Calculations on Ga4B2Sb5P in P1 with PBE+D3 (remark: doubtful: it includes the strain energy of another functional's geometry) yield an alloy formation enthalpy from the Cc parent compounds Ga₂BP₃ and Ga₂BSb₃ of 40.94 meV per atom.